crystal	symmetry	method	ħω_p,a [eV]	intraband plasma frequency for b-axis polarisation [eV]	c-axis plasma frequency [eV]	intraband plasma frequency maximised over crystal directions [eV]
orthorhombic Sc2HfSe4	Cmmm, No. 65	r2SCAN+rVV10	3.48	3.88	4.12	4.12
rhodplumsite (Rh3Pb2S2)	-	r2SCAN+rVV10	2.85	2.85	2.79	2.85